{"formula": "a-HfO2 with an OH site density of 6.7 sites/nm²", "case": "tetrakis(dimethylamido)hafnium adsorbed on a full inhibitor layer of 1,2-ethanedithiol (bound by ethanedithiol + OH* → C2H5S2* + H2O; 3.3 per nm²), 1.19 nm² cell", "xc": "transition-state theory on r²SCAN+rVV10", "remark": "not checked against measurements; one patch of a glass that a learned potential made; with estimated vibrations", "Arrhenius parameter Ea of molecular desorption at 250 °C [eV]": 0.79, "log₁₀ of the Arrhenius prefactor for desorption of the intact molecule, in s⁻¹, at 250 °C": 20.5, "log10[k_des,mol (s⁻¹)] at 150 °C": 11.0, "log10[k_des,mol (s⁻¹)] at 250 °C": 12.9}